Calculated properties

- NbMo3O8, free-standing 2D crystal: PBEsol (remark: doubtful: the cell and its end members may not have kept one structure) energy of mixing from MoO2 and NbO2 as such sheets -14.15 meV/atom